Within r²SCAN, Sc2Fe3Ir [R-3m] is found to have a crystal density of 8.14 g cm⁻³, an energy relative to the most stable decomposition products of -21 meV atom⁻¹, a crystal binding energy relative to isolated atoms of 5.33 eV atom⁻¹ and an electronic DOS g(E_F) of 0.38 per eV per atom.

Within r²SCAN, Er4 Mg3 Si2 [P2/m] is found to have a cell volume per atom of 24.0 Å3/atom.